Simulation summary

We ran r2SCAN+U on MnIrO4 [P21/c] and found that its largest magnetic moment from the spin density integrated over an atomic sphere is 2.64 μ_B, its mean spin splitting ⟨ΔEs⟩ of the filled bands (topmost 1 eV) is 0.145 eV, its mean spin splitting ⟨ΔEs⟩ of the empty bands (lowest 1 eV) is 0.10 eV, its maximum current spin polarization is 71 % and its E(best non-AM order) − E(best AM order) is 2.3 meV per magnetic atom.